Compound & Space group & Theory & Remark & Result \\
\hline
rhombohedral Mg2ScNbO6 & R3 & optB86b-vdW & - & hole effective mass (harmonic mean over directions) 2.017 m_0 \\
orthorhombic SbAsOS2 & Cmc21 & HSE06+D3(BJ) & - & hole effective mass (harmonic mean over directions) 0.638 m_0; largest normal-mode wavenumber at the simulation cell's Brillouin-zone center 738.8 cm⁻¹ \\
monoclinic NaLi2Lu3S6 & C2/m & r2SCAN meta-GGA & - & hole effective mass (harmonic mean over directions) 0.641 m_0; largest normal-mode wavenumber at the simulation cell's Brillouin-zone center 297.0 cm⁻¹; ΔE_mix vs. R-3m LiLuS2 and R-3m NaLuS2 8.821 meV per atom \\
tetragonal LiKSO4 & I-4 & r2SCAN meta-GGA & doubtful & hole effective mass (harmonic mean over directions) 6.973 m_0 \\